Calculated properties

Calculations on half-Heusler lanthanum platinum bismuthide(210) surface with r2SCAN+rVV10 yield a surface energy γ of 1.14 J/m².

Calculations on Cu with 0.15% Zr, 150 nm grains and Σ5(310) boundaries with GGA-PBE yield a ΔE (segregation) of -1.80 eV.

Calculations on ReTaO6 in C2 with r2SCAN+rVV10 yield a heat of formation of -2.27 eV/atom.

Calculations on HfO2: polar orthorhombic HfO2 with 1 La, 1 O and 1 Ta added, and 2 Hf removed, in charge state −2, structure a9087d with r²SCAN yield a relative energy (starting structure = 0) of -0.48 eV.

Calculations on NbOI2 (niobium oxydiiodide) in C2 with HSE06+D3 yield a computed min. direct gap of 1.81 eV, a ρ of 5.86 g/cm³ and an energy relative to competing phases of -31 meV per atom.

Calculations on Sn2Ga4Ir5(001) surface in P4/mmm with r²SCAN yield a workfunction of 4.68 eV.

Calculations on In2O3: In2O3 with 1 N and 2 H added, in charge state −1, structure 7d0199 with r²SCAN yield a relative energy (starting structure = 0) of -1.86 eV.

With B3LYP-D3(BJ) saddle energies with OrbMol vibrations in transition-state theory, we obtain for Ge(iPr)Cl2(NHEt), 200 °C a log10 of the selectivity toward oxide of 0.78.

Calculations on PbFCl-type calcium bromide fluoride with r²SCAN yield a computed min. direct gap of 5.88 eV.

Calculations on InPt2Sr2(11-1) surface in C2/c with r²SCAN yield a workfunction of 2.96 eV.

Calculations on Sn2CuPtLa(101) surface in P4/nmm with RPBE yield a ΔE_C (RPBE) of 2.98 eV, a RPBE adsorption energy of CH3 of 0.72 eV and a ΔE_C* − ΔE_CH3* from RPBE of 2.26 eV.

With HSE, we obtain for MgBr2 (magnesium dibromide) in P-3m1 a computed VBM–CBM gap of 5.58 eV. As measured, it has a band gap of 8.2 eV.

Calculations on (Zn, Te)-codoped GaAs (10^20.65 and 10^20.05 cm⁻³, respectively) grown at 1000 °C with anion share 0.7 under a hydrogen partial pressure of 10^−1.5 bar and post-annealed at 425 °C with r2SCAN yield a log₁₀ of the hole density in cm⁻³ of 20.52, a log10 of the compensating charge density in e/cm³ of 19.38, a log₁₀ of the solute saturation concentration in cm⁻³ of 14.81 and a supersaturation in energy terms of -0.108 eV.

With GGA-PBEsol, we obtain for AgPdBa in P6_3/mmc a magnetic moment per atom of 0.00 μB/atom.

Calculations on PbZnF6 in R-3 with r2SCAN with spin-orbit coupling yield a VB-edge spin splitting Δv from r2SCAN of 0.000 meV, a r2SCAN Rashba coefficient αR at the valence band maximum of 0.00 eV Å, a CB-edge spin splitting Δc from r2SCAN of 0.000 meV, a r2SCAN Rashba coefficient αR at the CBM of 0.00 eV Å and a ΔE_valley (VBM, r2SCAN) of 0.000 meV.

Calculations on Rb2Zn5O6 in P-4m2 with r2SCAN+rVV10 yield an average volume per atom of 14.3 Å³ per atom.

Calculations on PbLiOBr in P4/nmm with HSE06+D3 yield an average volume per atom of 20.6 Å³ per atom.

Calculations on the (103) surface of ThNi2Si2 in I4/mmm (no spin) with GGA-PBE yield a workfunction of 3.94 eV.

Calculations on GaAs with 5% GaP, doped with 10^17 cm⁻³ Mg, grown at 750 °C with anion share 0 with r2SCAN (remark: in holes, at the solubility limit) yield a log10 of the doping limit in cm⁻³ of 18.76.

With GGA-PBE, we obtain for La3Ca in Pm-3m a ρ of 5.00 g/cm³, an energy relative to competing phases of 66 meV per atom, an atomisation energy per atom of 3.59 eV/atom and a density of states at the Fermi level of 1.70 per eV per atom.

Calculations on BiSnTe in P3m1 with r2SCAN+rVV10 yield a magnetic moment per atom of 0.00 μB/atom.

Calculations on Ga impurity in strained Si(001) under Sb (ε = +3.5%, Δμ_Sb = −0.44 eV) with LDA yield a surface energy (E_surf) of 0.865 J/m², a chemical potential for surface clearing of -0.960 eV, an average surface stress of 0.400 N/m, a distance in Δμ to the closest phase boundary of 0.47 eV and a ΔE (segregation) of -0.497 eV.

Calculations on IrRhV2(011) surface in Amm2 with learned potential, on a structure that it relaxed and DFT didn't yield a ΔE_ads of H* (MLFF energy, MLFF-optimised geometry) of -0.71 eV, a ΔE_ads of N* (MLFF energy, MLFF-optimised geometry) of -1.70 eV and a ΔE_ads(H*) − ΔE_ads(N*) (MLFF energies, MLFF-optimised structures) of 0.99 eV.

With r²SCAN, we obtain for Ac2ZnO4 in I4/mmm a magnetic moment per atom of 0.00 μB/atom.

With r2SCAN-D4, we obtain for SiO2 with the ATS framework at 305 K and 8 bar (10% CF4 in N2, evacuated to 0.02 bar) a working capacity (WC) of 0.827 mmol/g and a fraction released of 88.4 %.

Calculations on ScZnRbF6 in F-43m with HSE yield a computed min. direct gap of 9.05 eV.

With HSE, we obtain for HgWO4 (mercury(II) tungstate) in C2/c a computed VBM–CBM gap of 3.66 eV.

Calculations on ordered Hf0.5Zr0.5O2 in P2_1 with r²SCAN yield an average volume per atom of 11.3 Å³ per atom.

With G0W0@r2SCAN, with the vacuum from r2SCAN, we obtain for 4H-carborundum(11-20) surface in P6_3mc an ionisation energy of the most stable surface (G₀W₀) of 6.92 eV and an E_vac − E_CBM (G_0W_0) of 3.45 eV. When SiC (4H, P63mc) is measured, the electron affinity is 3.8 eV (approximate value). When SiC (cubic, F-43m) is measured, the ionisation energy is 7 eV (photoemission threshold).

Calculations on half-Heusler YAuSn in F-43m with r2SCAN+rVV10 yield a heat of formation of -0.96 eV/atom.

With r²SCAN, we obtain for Os3Mg8SiH18 in Pm-3m a magnetic moment per atom of 0.00 μB/atom.

Calculations on PtLa2CaGe2 in C2/m with r²SCAN yield a magnetic moment per atom of 0.00 μB/atom.